Simulation summary

substitutional nitrogen impurity (N_O) in amorphous In-Ga-Zn-O of composition In:Ga:Zn = 2:1:2, fourfold O site in the pristine host, with Zn at 2.01 Å and In at 2.08, 2.19 and 2.24 Å
functional: HISS
remark: a learned potential made the glass; not checked against measurements, and a related check on crystals missed; one site in one model
O-vacancy filling reaction energy vs. ½N2 (q_empty = 0, q_filled = -1, EF at CBM, favorable below zero): -0.22 eV
O-vacancy filling reaction energy vs. ½N2 (q_empty = +2, q_filled = -1, EF at CBM, favorable below zero): -2.19 eV

gas-phase dissociation MoCl3(NEtMe) → MoCl3 + NEtMe
functional: ωB97M-V//ωB97X-D3(BJ)
remark: not checked against measurements
bond dissociation energy at 0 K: 2.80 eV

bare W(110) against amorphous Si3N4 having 4.3 NH2 and 4.3 NH sites per nm², initial uptake of MoCl5 after the inhibitor benzotriazole (100 Pa; a layer with a one-molecule gap in each cell wherever it stays), precursor pressure of 10 Pa
functional: transition-state theory on r2SCAN+rVV10 (no better than guessing on published processes)
remark: this method missed its lab check on sticking probabilities; first steps on ideal surfaces, not a film's selectivity; one patch of a glass that a learned potential made; the slab has a lower form; this approach missed its lab check on selectivity; uptake on Si3N4 is rough; uptake on W(110) may be too high
log10 of the uptake selectivity for W(110) over Si3N4 (ratio of rates) at 250 °C: 0.5
log10 of the uptake selectivity for W(110) over Si3N4 (ratio of rates) at 400 °C: 1.1
log10 of the uptake selectivity for W(110) over Si3N4 (ratio of rates) at 550 °C: 1.8

bixbyite In2O3 in Ia-3, interstitial F, charge -1, atom: In with 6 O at 2.15 to 2.32 Å and 1 F at 2.23 Å, 2.2 Å from the defect
functional: r2SCAN
net Bader charge on In in the ground state: 1.98 e
defect-induced change in the Bader charge on indium: 0.05 e

α-cristobalite SiO2(101) with 4.9 OCH3 per nm², recoil ejection of CH3 from the surface, kick along the outward normal to the group CH3 as a whole, which has 1 C-O bond to the surface and whose C lies 1.02 Å below the highest atom, 1.63 nm² cell at 0 K
functional: r2SCAN
remark: not checked against measurements
ΔE for removal of neutral CH3 to infinity (all atoms frozen): 4.51 eV

V_O defect in amorphous In-Ga oxide, In/Ga = 3/1, sample #8 (180 atoms), Fermi level at the CBM, relative to ½O2
functional: DD-PBE0
remark: a learned potential made the glass; not checked against measurements; the highest saddle's energy is only estimated; corrected for the glass's own relaxation
E_form,min + E_mig (long-range), charge +2: 3.39 eV

perovskite SrTiO3 with 1 Sr vacancy and 1 O vacancy in 4 formula units, lowest arrangement found, stress-free
functional: LDA
remark: not checked against measurements
energy relative to 0.75 perovskite SrTiO3 + 0.25 rutile TiO2: 535.0 meV per formula unit

CuAl2 in I4/mcm, isolated [110] nanowire with a diameter of 0.8 nm, made, longitudinal transport at 300 K, one 30-atom Al20Cu10 unit per period
functional: RPBE on rescaled r2SCAN geometries
remark: not checked against measurements
ballistic Landauer conductance: 4.55 G₀
specific ballistic conductance Gb/A: 0.666 ×10¹⁵ S/m²
ballistic conductance per area normalized to the bulk value: 0.755
conductivity relative to bulk at the same constant relaxation time: 0.285

the gas-phase ion-pair formation e⁻ + Mo(PhEt)(CO) → Mo(CO)⁻ + PhEt⁺ + e⁻, PhEt: ethylbenzene
functional: B2GP-PLYP-D3(BJ)//ωB97X-D3(BJ)
remark: not checked against measurements; the double hybrid and the other functionals disagree; a ground state's spin is unsure
thermodynamic threshold energy at 0 K: 11.28 eV

gas-phase reaction Al(CH3)3 + Si(NH2)4 → Al(CH3)2(NH2) + Si(CH3)(NH2)3, second reactant: a molecular model of an amino group; surface modeled: silicon nitride
functional: ωB97M-V//ωB97X-D3(BJ)
Eckart tunnelling correction κ for the highest-energy TS at 100 °C: 1
Eckart tunnelling correction κ for the highest-energy TS at 200 °C: 1
Eckart tunnelling correction κ for the highest-energy TS at 300 °C: 1
Eckart tunnelling correction κ for the highest-energy TS at 400 °C: 1

aqueous Si-Si cleavage reaction between NH3 and the Si(SiH3)2(OH)-SiH3 cluster model of silicon, 3 additional explicit water molecules, 1 M etchant, direct pathway without adduct formation
functional: DLPNO-CCSD(T)/CBS//B3LYP-D4 plus ωB97M-V/SMD solvation
remark: this method missed its lab check
reactant-complex free energy at 25 °C, referenced to the free reactants: 21.8 kJ/mol
ΔG‡ of the first step (concerted Si–N formation and Si–Si cleavage) measured from the separated reactants at 25 °C: 133.5 kJ/mol
ΔG of the intermediate vs. separated reactants (bond broken, new group bound to the center, 25 °C): 118.0 kJ/mol
Gibbs free energy of the second transition state (H transfer) relative to the separated reactants at 25 °C: 117.3 kJ/mol
G(product complex) − G(separated reactants) at 25 °C: -23.6 kJ/mol

ScAl7N8 in Cm, Mg_Al, ordered alloy, Wyckoff position 2a, coordinated by 4 N at an average distance of 1.91 Å
functional: DD-RSH-CAM
remark: a lower state may be missing; this method missed its lab check on levels
zero-phonon line for electron capture in charge state 0: 4.66 eV
relaxation energy E_rel (electron capture, initial charge 0): 0.80 eV
average phonon energy ⟨ħω⟩ for electron trapping at a defect of charge 0: 73 meV
lower bound on the HR factor for electron capture at charge 0: 11.0
classical electron capture barrier ΔEb (initial charge 0): 4.66 eV
emission peak energy for radiative electron capture in charge state 0: 3.86 eV

bare Ir(111) surface, reaction Ru(EtCp)2 → C14H17Ru* + H* (dissociative adsorption), 1.02 nm² supercell
functional: r2SCAN+rVV10
remark: not checked against measurements
product energy referenced to the separated reactants, at the energetically preferred site found: -1.31 eV

H-terminated Si(111) (one H per surface Si atom), etch step (*Si)GeBr3 + H2O(g) → *SiH + GeBr3(OH)(g) (H2O breaking the last Ge-Si back bond), cell area 1.15 nm²
functional: r2SCAN+rVV10
Ge-O distance at the transition state (a bond that the reaction forms): 1.94 Å
Si-H distance at the transition state (a bond that the reaction forms): 1.98 Å
scissile O–H bond length in the transition structure: 1.09 Å
scissile Ge–Si bond length in the transition structure: 3.53 Å
lower bound on the wavenumber of the unstable (imaginary) mode at the TS: 387 cm^-1

monoclinic ZrO2 in P2_1/c, C_O, charge +2, spin 1, on the O site with 3 Zr at a mean 2.09 Å, about C1 symmetry, nucleus: Zr with 6 O at 2.03 to 2.19 Å and 1 C at 2.40 Å, 2.4 Å from the atom with the most spin
functional: DD-PBE0 on HSE06 geometries
remark: this charge is never the stable one; the ground state is unsure; the isotropic part lacks core polarization
anisotropic component (A∥ − A_iso)/2 of the ⁹¹Zr hyperfine tensor: -5.49 MHz

the gas-phase ligand exchange Co(CH2CHCH2)(CO)3 + SiH2Cl2 → CoCl(CO)3 + SiH2ClCH2CHCH2
functional: PBE0-D3(BJ)//ωB97X-D3(BJ)
remark: not checked against measurements
Δ‡H at 298 K (triplet PES, referenced to separated reactants): 114.8 kJ/mol